Calculated properties

1. Nb3Ir2SnO(211) surface (Fd-3m): r2SCAN meta-GGA surface energy per unit area 1.86 J/m²
2. SmRu2Si2 (P21/m), (10-1) surface: r2SCAN meta-GGA surface energy per unit area 1.80 J/m²
3. MnGa15As15Te (R3m), (11-20) surface: r2SCAN meta-GGA surface energy per unit area 0.66 J/m²
4. La23Zr(0001) surface (P63/mcm): r2SCAN meta-GGA surface energy per unit area 0.76 J/m²
5. Zn3BeTe4 (Pmn21), (110) surface: r2SCAN+rVV10 surface energy per unit area 0.43 J/m²
6. HfTi2SbN2(10-10) surface (P63/mmc): DFT (PBEsol) surface energy per unit area 1.45 J/m²
7. Zr2BN(10-12) surface (P63/mmc): r2SCAN meta-GGA surface energy per unit area 2.24 J/m²
8. LaRu2SnN(131) surface (Cmcm): r2SCAN meta-GGA surface energy per unit area 1.36 J/m²
9. Na7O2(PO4) (Pna21), (100)-oriented surface, same orientation, cut at a different position: r2SCAN meta-GGA surface energy per unit area 0.52 J/m²
10. YAlS3(100) surface (Pnma): r2SCAN meta-GGA surface energy per unit area 0.70 J/m²
11. HfSn2O4(100) surface (P42/mbc): r2SCAN+rVV10 surface energy per unit area 0.49 J/m²
12. Fr2Sr2Ta3O10(001) surface (I4/mmm): r2SCAN+rVV10 surface energy per unit area 0.08 J/m²